First-principles data

Calculations on tetragonal NaCuTe in P4/nmm with DFT-PBE (remark: without LO-TO splitting) yield a highest zone-center phonon frequency of 154 cm-1. With HSE06@PBE, we obtain for tetragonal SrAgOF in P4/nmm a computed band gap of 1.54 eV. Calculations on orthorhombic NbTi2SnO8 in Imm2 with DFT-PBEsol yield a net magnetic moment of 0.00 μB/atom. Calculations on orthorhombic In3PAs2 in Pmm2 with MACE-MPA-0 (machine-learned potential) yield a volume of 28.6 Å³/atom. With PBE+U, we obtain for Mg5Eu9Ni4 in P4/mmm a lattice constant a of 11.45 Å and a lattice constant c of 3.963 Å. With PET-OMAD-S (machine-learned potential), we obtain for rhombohedral BePbAs2 in R3m (-3.6% uniaxial strain along [11-20]) an energy relative to the unstrained cell of 7.778 meV/atom and a uniaxial stress, positive in tension of -2.993 GPa. With rev-vdW-DF2, we obtain for monoclinic ordered Sn0.25Ge0.75S0.5Se0.5 in Pm (-0.8% biaxial strain in the (001) plane) a longest distance from Sn to its first shell of neighbours of 2.756 Å and a strain normal to the (001) plane of 0.384 %. With CHGNet 0.3.0 (machine-learned potential), we obtain for tetragonal K2La2V3O10 in I4/mmm a volume of 13.3 Å³/atom. Calculations on hexagonal Sc2H3P3O9 in P63/m (-1.5% biaxial strain in the (0001) plane) with DFT-PBE yield an energy relative to the unstrained cell of 0.664 meV/atom and a mean in-plane stress, positive in tension of -0.523 GPa. Calculations on rhombohedral ordered Hg0.5Zn0.5S0.5Se0.5 in R3m with DFT-PBE yield a shear modulus (Hill average) of 20.11 GPa, a Young's modulus (Hill average) of 53.57 GPa, an elastic constant C11 of 83.24 GPa, an elastic constant C12 of 38.67 GPa, an elastic constant C13 of 34.95 GPa and an elastic constant C33 of 96.00 GPa. With DFT-r2SCAN, we obtain for cubic Ge3C5 in P-43m a bulk modulus of 222 GPa. With DFT-PBEsol, we obtain for rhombohedral PtCoO2 in R-3m (+1.5% biaxial strain in the (11-20) plane) a density of states within about 0.2 eV of the Fermi level of 0.198 states/eV per atom, a mean Fermi velocity of 5.620 10⁵ m/s, an energy relative to the unstrained cell of 7.177 meV/atom and a mean in-plane stress, positive in tension of 8.041 GPa.